DFT results

Within r²SCAN, orthorhombic PbB2O4 (Pccn, no. 56) is found to have a ρ_calc of 5.74 g cm⁻³, a formation energy with respect to competing phases of 30 meV per atom and an energy of cohesion of 6.03 eV/atom. In the lab, PbB2O4 (phase not stated) shows a density of 5.598 g/cm³.
Within r²SCAN, triclinic ScHf2Ti6N11 (P-1, no. 2) is found to have a ρ_calc of 6.35 g cm⁻³, a formation energy with respect to competing phases of 61 meV per atom, an energy of cohesion of 6.67 eV/atom and a total density of states (TDOS) at E_F of 0.23 per eV per atom.
tetragonal Hf2Zr4Ru5Pd2Ag2 (I4/mmm, no. 139) was studied in r²SCAN, where its ρ_calc equals 10.68 g cm⁻³, its formation energy with respect to competing phases equals 34 meV per atom, its energy of cohesion equals 6.04 eV/atom and its total density of states (TDOS) at E_F equals 0.27 per eV per atom.
Within r²SCAN, BaTi30Tc28 (P4/mmm) is found to have a ρ_calc of 7.56 g cm⁻³, a formation energy with respect to competing phases of 38 meV per atom, an energy of cohesion of 5.86 eV/atom and a total density of states (TDOS) at E_F of 0.78 per eV per atom.
Within r²SCAN, orthorhombic BaAc4NiS4 (Pmmn, no. 59) is found to have a ρ_calc of 7.10 g cm⁻³ and a total density of states (TDOS) at E_F of 0.49 per eV per atom.
CuFeSiS4 (I-4) was studied in r²SCAN, where its ρ_calc equals 3.36 g cm⁻³, its formation energy with respect to competing phases equals 54 meV per atom and its energy of cohesion equals 4.15 eV/atom.
Within r²SCAN, Zr2Co5AlB2 (P4/mbm) is found to have a ρ_calc of 7.60 g cm⁻³, a formation energy with respect to competing phases of 22 meV per atom, an energy of cohesion of 5.60 eV/atom and a total density of states (TDOS) at E_F of 0.33 per eV per atom.
Within r²SCAN, cubic Rb2NaYH6 (Fm-3m, no. 225) is found to have a ρ_calc of 2.61 g cm⁻³, a formation energy with respect to competing phases of 77 meV per atom and an energy of cohesion of 2.44 eV/atom.
Within r2SCAN+rVV10, rhombohedral In31NbSe32 (R3m, no. 160) is found to have a ρ_calc of 5.50 g cm⁻³, a formation energy with respect to competing phases of 48 meV per atom and an energy of cohesion of 3.36 eV/atom.
Within r2SCAN+rVV10, trigonal MoB4 (P-3m1, no. 164) is found to have a ρ_calc of 5.40 g cm⁻³, a formation energy with respect to competing phases of 12 meV per atom, an energy of cohesion of 6.50 eV/atom and a total density of states (TDOS) at E_F of 0.17 per eV per atom. Experimentally, MoB4 (hexagonal) has a density of 6.18 g/cm³ (theoretical density).
rhombohedral Cs2InGaF6 (R3, no. 146) was studied in r2SCAN+rVV10, where its ρ_calc equals 4.71 g cm⁻³, its formation energy with respect to competing phases equals 66 meV per atom and its energy of cohesion equals 4.06 eV/atom.
orthorhombic CuCdSCl (Pmmn, no. 59) was studied in r2SCAN+rVV10, where its ρ_calc equals 4.67 g cm⁻³, its formation energy with respect to competing phases equals 106 meV per atom and its energy of cohesion equals 3.16 eV/atom.
Within r²SCAN, tetragonal RhIrP (P4/nmm, no. 129) is found to have a ρ_calc of 12.81 g cm⁻³, a formation energy with respect to competing phases of -3 meV per atom, an energy of cohesion of 5.98 eV/atom and a total density of states (TDOS) at E_F of 0.27 per eV per atom.
Sr16AuHf15O48 (P-1) was studied in r²SCAN, where its ρ_calc equals 7.68 g cm⁻³, its formation energy with respect to competing phases equals 19 meV per atom and its energy of cohesion equals 6.80 eV/atom.
rhombohedral Tl2Hf5N4 (R-3m, no. 166) was studied in r²SCAN, where its ρ_calc equals 13.66 g cm⁻³, its formation energy with respect to competing phases equals 111 meV per atom, its energy of cohesion equals 6.33 eV/atom and its total density of states (TDOS) at E_F equals 0.34 per eV per atom.
Cd4AuAl(BF4)4F12 (P-1) was studied in r2SCAN+rVV10, where its ρ_calc equals 4.60 g cm⁻³, its formation energy with respect to competing phases equals 32 meV per atom and its energy of cohesion equals 4.28 eV/atom.